At the r²SCAN+rVV10 level, a reorganized form of the bare monoclinic ZrO2 (001) facet after removal of 2.8 O/nm² and addition of 2 Br in place of each (1.07 nm² cell) (remark: a rebuilt layer, which a real surface needn't reach) shows an E_HOMO of the slab's top half (vs. vacuum level) of -7.53 eV and a vacuum-referenced CBM projected on the upper half of the slab of -3.98 eV.

According to DFT-r2SCAN, zirconium at the Σ13 (431)[-111] symmetric tilt boundary of face-centered cubic Cu (substituting on the most compressed Cu site, one solute atom per 0.98 nm²) (remark: this method missed its lab check) has a ΔE_seg (bulk Cu substitutional reference, negative = exothermic segregation) of 0.00 eV.

At the ωB97M-V//r²SCAN+rVV10 level, a neutral Bi atom on P's site in H-covered GaP(001)-2×2 (one H on each dimer, 1.18 nm² cell) (remark: r2SCAN+rVV10 missed its lab check) shows a segregation energy from the ninth atomic layer to the top atomic layer (a threefold site next to one anion) (negative if favourable) of -1.49 eV, a subsurface segregation energy from the ninth to the third atomic plane (negative if favourable) of -0.72 eV, a fifth-layer segregation energy relative to the ninth atomic layer (negative if favorable) of -0.06 eV and a segregation energy E(atomic layer 7) − E(atomic layer 9) of -0.15 eV.

According to transition-state theory on HSE06-D3(BJ)//r²SCAN+rVV10, the etch step (*O)3Si(OH) + HF(g) + HF(g) → (*O)3SiF + HF(g) + H2O(g) (HF replacing OH, with a second HF as the proton's relay) on noncrystalline SiO2 with a mixed termination of Me3SiO (2.1 per nm²) and OH (2.1 per nm²) (at the Si that starts bonded to O at 1.60, O at 1.61, O at 1.62 and O at 1.65 Å, whose 1.62 Å bond breaks, 1.45 nm² cell) (remark: r2SCAN+rVV10 missed its lab check on barriers; one patch of a glass that a learned potential made; one site of one small amorphous model) has a common logarithm of the rate coefficient in s⁻¹ for crossing the barrier from the adsorbed state at 25 °C of -5.7, a common logarithm of the rate coefficient in s⁻¹ for crossing the barrier from the adsorbed state at 250 °C of 2.1 and a common logarithm of the rate coefficient in s⁻¹ for crossing the barrier from the adsorbed state at 600 °C of 6.3.

At the DFT-r2SCAN level, an In atom (bonded to 6 O; 3.92 Å from the defect) at an O vacancy holding one H (charge +1; as H on metal; the missing O was bonded to 3 In and 1 Ga; nearest metals In at 2.0 Å, In at 2.1 Å, Ga at 2.1 Å, In at 2.7 Å and Ga at 3.7 Å) in amorphous oxide of In and Ga in the atomic ratio 3:1 (remark: not checked against measurements; a learned potential made the glass; without the cell's charged background, about 0.2 eV higher per unit of positive charge; with the core hole its sign may differ) shows a ΔEB(In 1s, initial state) with respect to the pristine-film In average of 0.39 eV and an initial-state chemical shift of the In 1s XPS binding energy from the same atom's defect-free value of 0.00 eV.

At the PBEsol on r²SCAN+rVV10 geometries level, an unsupported 6-cation-layer HfO2 (-111) slab cleaved from the monoclinic P21/c phase (with 2 H2O taken up on each face, doped with 2 Al for Hf and 1 O vacancy per 44 Å² cell, dopants in the second cation layer) (remark: not checked against measurements; sensitive to the arrangement of H) shows a ΔE_vac(doped) − ΔE_vac(undoped) with ΔE_vac taken as dopant-side face minus far face of -0.37 eV.

At the optB86b-vdW on r²SCAN geometries level, dissolved Ru in rhodium silicide (RhSi) [Pnma, #62] (rich limits set by the pure elements or spontaneous vacancies, ignoring other compounds) (remark: not checked against measurements) shows a Rh-rich equilibrium activation enthalpy of interstitial diffusion, with its most stable site as the zero of energy of 3.75 eV and a Si-rich equilibrium activation enthalpy of interstitial diffusion, with its most stable site as the zero of energy of 5.31 eV.

At the dielectric-dependent r²SCAN hybrid on r²SCAN geometries level, O on N's site at the perfect basal screw dislocation in gallium nitride (GaN) [P6_3mc, #186] (Burgers vector 1/3⟨11-20⟩, line along ⟨11-20⟩, core structure: shuffle set, in the middle of a six-membered ring, one defect per 12.7 Å of line) (remark: the same calculation in r2SCAN missed its lab check in Si) shows a defect–dislocation interaction energy at defect charge q = +1, with attraction counted as positive of 0.74 eV.

According to ωB97M-V//ωB97X-D3(BJ), the exchange reaction TaH3Br2(g) + BH3(g) → TaH4Br(g) + BH2Br(g) (remark: not checked against measurements) has a heat of reaction ΔH at 298 K of 110.7 kJ/mol, a reaction Gibbs free energy (T = 100 °C, p = 1 bar) of 103.6 kJ/mol, a reaction Gibbs free energy (T = 200 °C, p = 1 bar) of 101.4 kJ/mol, a reaction Gibbs free energy (T = 300 °C, p = 1 bar) of 99.0 kJ/mol and a reaction Gibbs free energy (T = 400 °C, p = 1 bar) of 96.6 kJ/mol.

At the r²SCAN on r²SCAN+rVV10 geometries level, a surface Al atom (bonded to 6 Ru and 3 Al, and to Ru of the adsorbate; 0.2 Å below the adsorbate-free surface's top heavy atom; one of 2 alike) beside intact adsorbed (benzene)(1,3-cyclohexadiene)ruthenium on bare RuAl(110) (coverage 1.00 per nm²) (remark: partly dissociated, with a bond stretched by over 18%; at best metastable, as a reacted form is lower) shows a net Bader charge of the aluminum atom in the ground state of 1.91 e, a Q_Bader of Al (final state, incl. core-hole charge) of 0.51 e and a spread of the Al 2p3/2 initial-state shifts across like atoms (highest minus lowest) of 0.20 eV.

According to DFT-r2SCAN, an intact Si–O bond close to the SiO2/polar-face 4H-SiC interface in model 3 (0.2 Å into the amorphous SiO2 from interface 1, the Si face, (0001), of 4H-SiC against SiO2, total charge 0, reaction: Si-O + NH3 → Si-NH2 + H-O) (remark: one path at one site in one model; the bonds that change differ from those named; not checked against measurements) has an Ea,fwd of 2.06 eV, a reverse activation energy of 1.08 eV and a reaction energy (negative = exothermic) of 0.98 eV.

At the rev-vdW-DF2//r²SCAN+rVV10 level, the reaction NH3(g) → NH2* + H* (dissociative adsorption; NH2 goes to the Sc atom and H to the N atom) at two bonded surface atoms (bare Sc and bare N) on clean GaN (10-10) (1.32 nm² cell) (remark: not checked against measurements) shows a ΔE_ads before reaction (negative if bound) of -1.47 eV and an energy of reaction, from isolated reactants to product of -1.66 eV.

According to DFT-r2SCAN, Be on Al's site next to Zr on Al's site in wurtzite AlN [P63mc] (charge +1, C1 symmetry) has a mean separation of the defect's beryllium atom from 3 neighbouring nitrogen atoms of 1.707 Å and a total spin magnetic moment of 1 Bohr magnetons.

According to DFT-r2SCAN, a vacancy of C next to a vacancy of C in C [Fd-3m] (net spin 1 μB at charge -1 and 0 μB at charge -2) (remark: the spin is unsure; may be a broken-symmetry spin state; such values missed their lab check) has a photoluminescence linewidth at 0 K for recombination of a conduction-band electron with the defect in charge state -1 of 0.17 eV and an emission linewidth at 0 K for hole capture by the -2 charge state of 0.17 eV.

According to LAK on r²SCAN geometries, an O atom (bonded to 2 Ga and 1 Zn; 3.63 Å from the defect) at an O vacancy holding one H (charge -1; as H on metal; the missing O was bonded to 3 Ga; nearest metals Ga at 1.7 Å, Ga at 1.8 Å, Ga at 2.2 Å, Zn at 2.9 Å and Ga at 3.1 Å) in amorphous Ga-Zn oxide (Ga:Zn = 2:1) (remark: such values missed their lab check; a learned potential made the glass; metals trap two of the electrons) has a ¹⁷O quadrupole coupling constant (C_Q) of 4.72 MHz.

According to r²SCAN+rVV10, the band of the symmetric Si-C stretch of CH3 bonded to Si (mixed with the symmetric Si-O stretch of O bonded to two Si; the lower in wavenumber of 2 such; one mode per cell) at the reacting site after the step O-H* + SiMe3(NMe2) → O-SiMe3* + HNMe2 on Si0.5Ge0.5(100) bearing OH at the Si end and H at the Ge end of each dimer, zigzagging along the dimer row (1.2 nm² cell) (remark: not checked against measurements; one random arrangement of the alloy; the product may have lower forms) has an infrared intensity per cell for polarization perpendicular to the surface of 0.4 km/mol.

At the ωB97M-V/C-PCM//B3LYP-D4 level, the reaction of the F⁻ anion with the silicon nitride model compound SiF3-N(SiH3)2 to break the Si–N bond under aqueous conditions (no further explicit waters, etchant at 1 mol/L, associative path) (remark: this method missed its lab check; rough, as its top isn't a saddle; with so few waters the barrier may be far off; ωB97M-V's Si-N barriers are far below those from measured etch rates) shows a Δ‡G at 25 °C (greatest increase from the reactants or any preceding local minimum) of 164.8 kJ/mol and a base-10 logarithm of the per-bond Eyring rate in s⁻¹ at 25 °C and an etchant concentration of 1 mol L⁻¹ of -16.1.

At the DFT-r2SCAN level, an In atom (bonded to 6 O at 2.10 to 2.36 Å) in amorphous In-Ga-Zn oxide (In:Ga:Zn = 1:3:6) (defect-free, quenched sample 8) (remark: such values missed their lab check, which had only other elements; a learned potential made the glass; the sign means little, as η is near 1) shows a C_Q (e²qQ/h) of ¹¹⁵In of -191 MHz and a quadrupolar asymmetry parameter ηQ of 0.91.

At the PW6B95-D3(BJ)//ωB97X-D3(BJ) level, the reactant complex of the gas-phase abstraction Pt(CH3)3Cp + F → Pt(CH2)(CH3)2Cp + HF (doublet) (remark: not checked against measurements) shows a H − H(separated reactants) at 298 K of -170.4 kJ/mol.

According to DFT-HSE06, O on C's site next to Ti on Si's site in 4H-SiC [P63mc] (4H polytype, charge -1, spin 1/2, on the hexagonal site of C and the quasi-cubic site of Si, about Cs symmetry, nucleus: C with 3 Si at 1.84 to 1.86 Å and 1 Ti at 2.30 Å, 2.3 Å from the atom with the most spin) has a smallest-magnitude principal value of the ¹³C hyperfine tensor of -11.0 MHz, a principal ¹³C hyperfine coupling constant of intermediate magnitude of -11.1 MHz, a ¹³C hyperfine tensor eigenvalue with the largest absolute value of -12.8 MHz and a core polarisation term of the ¹³C isotropic HFCC of 0.79 MHz.

According to DFT-HSE06, wurtzite ZnO with Co on 8.33% of the cation sites (stress-free, one quasi-random Zn44Co4O48 cell) (remark: not checked against measurements) has an open-circuit LA velocity along c, vL^D of 6.45 km s⁻¹.

According to DFT-HSE06, polar orthorhombic (space group No. 29) Hf0.5Zr0.5O2 co-substituted with Gd (6.25% of cation sites) and Ge (3.12% of cation sites) plus compensating O-site vacancies (1.56% of O sites) (stress-free, one quasi-random Zr15Hf14Gd2GeO63 cell, single domain, axis 1 the long one and 3 along the polarization as counted from fluorite) (remark: not checked against measurements; functionals disagree widely) has an e33 of -0.80 C/m².

According to r²SCAN with HSE06 band edges, a Nb dopant on a Si site in silicon carbodiimide nitride (Si2CN4) [Aea2, #41] (with the pure elements as reservoirs) (remark: not converged with the cell's size; not checked against measurements) has a ΔHf (EF = E_VBM + Eg/2) of 2.35 eV and a favoured charge state with the Fermi energy at the middle of the band gap of 0.00 e.

According to PBEsol ΔSCF on r²SCAN+rVV10 geometries, a surface Co atom (bonded to H and 9 Co, and to C of the adsorbate; level with the adsorbate-free surface's top heavy atom; one of 2 alike) beside intact adsorbed (benzene)(1,3-cyclohexadiene)ruthenium on Co(0001) (clean surface) (coverage 1.19 per nm²) (remark: its lab check passed, but had no case like this; partly dissociated, with a bond stretched by over 18%; about the mean of a spin-split line) has a Co 2p3/2 CLS relative to the substrate component of -0.11 eV.

At the HISS level, a Ga dangling bond (backed by three N) with added SH near the interface of Al2SiO5 on GaN(0001) (0.8 Å into the GaN from interface 1, the Ga face, (0001), of GaN against Al2SiO5) (remark: one site in one model; the site was built around H, so may be tight; a lower structure may be missing; the passivant also bonds to other atoms; a nearby site is lower; a lower state of another sort isn't counted; its depth differs with its charge; not checked against measurements) shows an energy released on binding a free SH radical (positive if bound), charge 0 throughout of 0.89 eV and an energy released on binding a free SH radical, EF at the CBM of GaN of 0.89 eV.

According to r²SCAN+rVV10//rev-vdW-DF2, SiHCl3* scission to SiHCl2* + Cl* on Si-terminated ZrSi2 (021) (axis convention c < a < b) (remark: the same calculation in rev-vdW-DF2 missed its lab check; the saddle is mainly another motion than the bond's breaking) has a forward barrier Ea,fwd, referenced to the adsorbed reactant of 0.34 eV and an apparent activation energy relative to the gas-phase reactant of -0.05 eV.

According to transition-state theory with Eckart tunneling on ωB97M-V//ωB97X-D3(BJ), the gas-phase reaction C6H5NH2 + SiCl(OSiH3)3 → HCl + Si(OSiH3)3(NHC6H5) (second reactant: a molecular model of a chloride; surface modeled: silica) (remark: not checked against measurements) has a log₁₀ of the second-order rate constant (cm³ molecule⁻¹ s⁻¹) in the infinite-pressure limit at 100 °C of -23.1, a log₁₀ of the second-order rate constant (cm³ molecule⁻¹ s⁻¹) in the infinite-pressure limit at 200 °C of -21.9, a log₁₀ of the second-order rate constant (cm³ molecule⁻¹ s⁻¹) in the infinite-pressure limit at 300 °C of -21.0 and a log₁₀ of the second-order rate constant (cm³ molecule⁻¹ s⁻¹) in the infinite-pressure limit at 400 °C of -20.4.

At the PBE0-D3(BJ)//ωB97X-D3(BJ) level, the precursor complex in the gas-phase ligand metathesis of TiH3F with BH3 giving TiH4 and BH2F (singlet) (remark: not checked against measurements) shows a H − H(separated reactants) at 298 K of -248.6 kJ/mol.

At the RPBE on r²SCAN geometries level, a Rh dopant on a N site in divanadium nitride (V2N) [P-31m, #162] (the lowest of the inequivalent sites) (remark: not checked against measurements) shows an E_sol(Rh) vs. bulk Rh and N2 of 5.43 eV.

According to LC-ωPBE-D3(BJ)/SMD//B3LYP-D4, the Sn–O cleavage reaction Sn(OH)3–OSi(OH)3 + HF + H3O⁺ in water (tin silicate cluster model) (3 further explicit waters, etchant at 1 mol/L, its parts already together, a path on which the metal first binds the new group) (remark: this method missed its lab check; the metal has fewer neighbors than in many solids, so may react far more easily than its film; the metal may hold too few waters; ωB97M-V's barriers on metals are below measured ones; forms with a further bridge, which can be much lower, were left out) has a Δ‡G at 25 °C (greatest increase from the reactants or any preceding local minimum) of 69.9 kJ/mol.

At the PBEsol on r²SCAN geometries level, Pt diffusion via vacancies in molybdenum monocarbide (MoC) [P-6m2, #187] (on C's site, paired with a vacancy of C) (remark: not checked against measurements; the host rearranges differently round the pair and the lone vacancy) shows a solute–vacancy binding energy (positive = attractive) of 1.07 eV.

According to DFT-r2SCAN, model 2 of the a-HfO2/a-SiO2 interface with a nearby O vacancy and added N (1.0 Å into the amorphous HfO2 from interface 1) (remark: one site in one model; a lower structure may be missing; not checked against measurements) has an energy of reaction for passivation, atoms referenced to N2 molecules, Fermi energy at midgap of a-HfO2 (negative = exothermic) of -0.66 eV and an energy change on passivation from NH3, evolving 3/2 H2, with the Fermi level at midgap of amorphous HfO2 (exothermic < 0) of 0.33 eV.